Simulation summary

With MACE-MPA-0 (machine-learned potential), we obtain for monoclinic Pd2PtZn2O8 in No. 12 a G_VRH of 28.10 GPa, a Young's modulus (Voigt–Reuss–Hill average) of 78.16 GPa, a max. Γ phonon freq. (computed cell) of 596.5 cm^-1, a mixing enthalpy with respect to C2/m Pd3Zn2O8 and C2/m Pt3Zn2O8 of -0.023 meV/atom, a Poisson's ratio (Voigt–Reuss–Hill average) of 0.391 and a polycrystalline longitudinal sound velocity of 4.681 km/s.
With MACE-MPA-0 (machine-learned potential), we obtain for trigonal SrRh2O6 in No. 162 a G_VRH of 31.20 GPa, a Young's modulus (Voigt–Reuss–Hill average) of 82.98 GPa, an elastic stiffness coefficient c11 of 166.8 GPa, an elastic stiffness coefficient c12 of 79.22 GPa, an elastic stiffness coefficient c13 of 49.97 GPa and an elastic stiffness coefficient c33 of 89.95 GPa.